{"compound": "chalcopyrite zinc germanium diphosphide", "method": "a thermal average over PBEsol's bands (fitted to HSE06's, with spin-orbit coupling)", "conductivity effective mass of holes from the HSE06 band structure [m_0]": 0.448}
{"compound": "S4SnZn2", "space_group": "I-4, No. 82", "system": "carriers: holes", "method": "a thermal average over PBEsol's bands (fitted to HSE06's, with spin-orbit coupling)", "conductivity effective mass of holes from the HSE06 band structure [m_0]": 1.028}
{"compound": "Ge2S3", "space_group": "Pnma, No. 62", "method": "a thermal average over PBEsol's bands (fitted to HSE06's)", "conductivity effective mass of holes from the HSE06 band structure [m_0]": 0.734}
{"compound": "Al2CS", "space_group": "P-3m1, No. 164", "system": "carriers: holes", "method": "a thermal average over PBEsol's bands (fitted to HSE06's)", "conductivity effective mass of holes from the HSE06 band structure [m_0]": 2.247}